Computed values

Calculations on trigonal ordered Cd0.2Zn0.8Te (P3m1) (+2% (0001) biaxial strain, out-of-plane dimension fixed) with PET-OMat-S (machine-learned potential) yield an E_strain of 7.222 meV per atom and an average of the two in-plane principal stresses (tension taken as positive) of 1.772 GPa.